compound & symmetry & theory & theoretical minimum direct energy gap [eV] & volumetric mass density [g/cm^3] \\
\hline
tetragonal CuMnTeO$_6$ & P4$_2$nm, no. 102 & HSE & 1.84 & 6.13 \\